Computed values

Q: What does r²SCAN give for an O atom (bonded to 4 Zn; 3.07 Å from the defect) at interstitial H (charge -1; as H on metal; nearest metals Zn at 1.6 Å, Zn at 2.0 Å, In at 2.7 Å, Ga at 2.8 Å and Zn at 3.1 Å) in a-InGaZnO$_4$ (cooling rate 270 K/ps) (remark: not checked against measurements; a learned potential made the glass; usually not the lowest form at this charge; includes a lasting rearrangement of the glass; without the cell's charged background, about 0.2 eV higher per unit of positive charge; with the core hole its sign may differ)?
A: The initial-state O 1s binding energy relative to the average for oxygen in the defect-free film is -0.16 eV and the O 1s binding energy shift in the initial-state approximation, relative to the same atom without the defect is 0.12 eV.